crystal & space group & case & method & remark & result \\
\hline
HfWO$_4$ & P4/nmm, #129 & (100) facet, 7.1 Å film & r2SCAN+rVV10 & doubtful: the cells may differ in a second way, such as a distortion that only some of them made, so their differences needn't come from the stated change & density of states within about 0.2 eV of the Fermi level 0.233 states/eV per atom \\
LaIr$_2$B$_2$C & I4/mmm, #139 & (100) facet, 7.7 Å film & vdW-DF-cx & - & density of states within about 0.2 eV of the Fermi level 0.426 states/eV per atom \\
Mg$_4$NiAu$_2$ & R-3m, #166 & (10-10) facet, 6.4 Å film & DFT (PBEsol) & - & density of states within about 0.2 eV of the Fermi level 0.444 states/eV per atom \\
UBN & Cmcm, #63 & (100) facet, 7.1 Å film & hybrid DFT (HSE06) & - & density of states within about 0.2 eV of the Fermi level 0.419 states/eV per atom \\
Fe$_4$CoPt$_2$Ni & P4mm, #99 & (110) facet, 3.8 Å film & hybrid DFT (HSE06) & - & density of states within about 0.2 eV of the Fermi level 0.257 states/eV per atom; spin polarisation near the Fermi level -1.56 %; largest spin moment on one atom 3.604 μB \\
Y3RhGa3Si2 & P-62m & (10-10) surface, 11.8 Å film & DFT (PBEsol) & - & density of states within about 0.2 eV of the Fermi level 0.446 states/eV per atom \\
Ni$_2$Sn$_3$ & - & (0001) thin film, about 11 Å thick, with Au for the outermost Ni & hybrid DFT (HSE06) & - & density of states within about 0.2 eV of the Fermi level 0.445 states/eV per atom \\
Hf$_2$AlSi$_2$ & Immm, #71 & (100) facet, 3.8 Å film & r2SCAN+rVV10+SOC & doubtful: the cells may differ in a second way, such as a distortion that only some of them made, so their differences needn't come from the stated change & density of states within about 0.2 eV of the Fermi level 0.649 states/eV per atom \\
CoTe$_2$ & C2/m, #12 & - & DFT (PBEsol) & - & density of states within about 0.2 eV of the Fermi level 0.438 states/eV per atom \\
Ir$_6$CoGa$_5$ & Immm, #71 & (001) facet, 12.7 Å film & DFT (PBEsol) & - & density of states within about 0.2 eV of the Fermi level 0.790 states/eV per atom; spin polarisation near the Fermi level -29.10 %; largest spin moment on one atom 1.439 μB \\
Au$_3$Sn$_2$ & Fdd2, #43 & (100) facet, 8.6 Å film & DFT (r2SCAN) & - & density of states within about 0.2 eV of the Fermi level 0.332 states/eV per atom \\
V$_3$Cr$_2$Ru & P4/mmm, #123 & (101) facet, 5.5 Å film & DFT (PBEsol) & - & density of states within about 0.2 eV of the Fermi level 1.044 states/eV per atom \\